crystal, case, theory, remark, initial-state contribution to the O 1s binding energy shift from the average over O atoms in the defect-free film [eV], initial-state chemical shift of the O 1s XPS binding energy from the same atom's defect-free value [eV]
non-crystalline InGaZnO4 formed by cooling at 3 kelvin per picosecond, "O atom (bonded to 2 In and 1 Zn; 3.14 Å from the defect) at an O vacancy holding one H (charge +1; as H on metal; the missing O was bonded to 2 Ga and 2 Zn; nearest metals Zn at 1.6 Å, Zn at 2.2 Å, Ga at 2.3 Å, Ga at 2.6 Å and Ga at 3.5 Å)", r2SCAN meta-GGA, "not checked against measurements; a learned potential made the glass; without the cell's charged background, about 0.2 eV higher per unit of positive charge; with the core hole its sign may differ", -0.59, -0.16